According to revPBE, the (100) face of monoclinic N5Sc4Y [#12] (18.8 Å thin film) has an electron affinity of 2.96 eV.

At the PBEsol level, the (010) face of orthorhombic ordered In0.5Al0.5P [#26] (13.8 Å thin film) shows an electron affinity of 4.00 eV.

Measurements on Ta2O5 (phase not stated) find an electron affinity of 3.3 eV. According to HSE06@PBE, the (010) face of orthorhombic tantalum pentoxide [#65] (19.7 Å thin film) has an electron affinity of 3.89 eV.

According to PBE, the (100) face of monoclinic AlN6Sc5 [#12] (20.1 Å thin film) has an electron affinity of 3.26 eV.

At the LDA level, a two-dimensional (2D) nanosheet of orthorhombic silver nitrite [#44] (number of layers: 5) shows an electron affinity of 5.97 eV.

According to PBE, the (11-20) face of rhombohedral B2NP [#160] (7.2 Å thin film) has an electron affinity of 4.83 eV.

According to PBE, the (101) face of tetragonal bismuth oxyselenide [#139] (11.2 Å thin film) has an electron affinity of 3.24 eV.

At the PBEsol level, the (100) face of tetragonal Ag4S4Ti [#121] (8.8 Å thin film) shows an electron affinity of 4.78 eV.